At the PBE level, indium disilicate (In$_2$Si$_2$O$_7$) (space group C2/m) shows a mean bond length at the In site for 6-fold coordination of 2.203 Å.

According to PBEsol, Zn2Ga2InAlO8 (space group Pm) has a mean bond length at the In site for 6-fold coordination of 2.205 Å and a mean bond length at the Al site for 6-fold coordination of 2.003 Å.

At the PBEsol level, YInHf2O7 (space group C2) shows a mean bond length at the In site for 6-fold coordination of 2.207 Å and a mean bond length at the Y site for 6-fold coordination of 2.278 Å.

At the PBE level, Sc$_3$In$_2$GaN$_6$ (space group C2/m) shows a mean bond length at the In site for 6-fold coordination of 2.307 Å and a mean bond length at the Ga site for 6-fold coordination of 2.214 Å.

At the PBEsol level, In$_2$Sc$_3$AlN$_6$ (space group Cm) shows a mean bond length at the In site for 6-fold coordination of 2.288 Å.

At the PBEsol level, ScInAlGaO$_6$ (space group Cm) shows a mean bond length at the In site for 6-fold coordination of 2.170 Å and a mean bond length at the Sc site for 6-fold coordination of 2.125 Å.